Formula; System; Method; IAO-derived charge on the gallium atom [e]; IAO group charge q(NH₃), mean per ammine ligand [e]; IAO fragment charge of coordinated H2O [e]; Most positive IAO partial charge among the hydrogen atoms [e]
Ga(NH3)5(H2O)³⁺ (aq); S = 0 state in an octahedral environment; ωB97M-V/SMD//B3LYP-D4 with no outer waters; 1.28; 0.30; 0.21; 0.442